Computed values

We ran PBEsol on the (11-20) surface of CsRbY2Se4 [P-6m2] (4.2 Å film) and found that its electron affinity is 2.5 eV.
We ran HSE06 on Y4SnSiS2 [I-4m2] and found that its longitudinal speed of sound in a polycrystal is 5.351 km/s, its transverse speed of sound in a polycrystal is 3.181 km/s and its elastic Debye temperature is 361.1 K.
We ran SevenNet-0 (machine-learned potential) on a neutral Sn vacancy (site 2 of 6) in Sn6Ge3Si [Cm] (30-atom cell, from the pure elements) and found that its defect formation energy is 0.5 eV.
We ran r2SCAN on a thin film exposing the (11-20) face of NiAuSnSb (about 10 Å thick (on the ordered crystal's own axes), with In for the outermost Sn) and found that its work function is 4.6 eV.
We ran vdW-DF3-opt1 on the (110) surface of ordered Mg0.5Zn0.5Pd [P4/mmm] (6.2 Å film) (remark: doubtful: it includes the strain energy of another functional's geometry) and found that its surface energy is 1.4 J/m².
We ran PBEsol on a neutral germanium vacancy (site 3 of 3) in Ge5Se6 [C2/m] (33-atom cell) and found that its mean outward shift of the defect site's first shell of neighbours is 0.032 Å and its largest shift of a host atom is 0.137 Å.
When Co2In3 [P-3m1] is calculated with SOGGA, the density of states within about 0.2 eV of the Fermi level is 0.988 states/eV per atom, the spin polarisation near the Fermi level is -35.45 % and the largest spin moment on one atom is 0.462 μB.
When the (001) surface of La2Au [Pnma] (14.1 Å film) is calculated with r2SCAN, the density of states within about 0.2 eV of the Fermi level is 1.034 states/eV per atom.